First-principles data

Calculations on Hf2VWMn4 (R-3m) with PET-OMat-S (machine-learned potential) yield a formation energy of -0.2 eV atom⁻¹.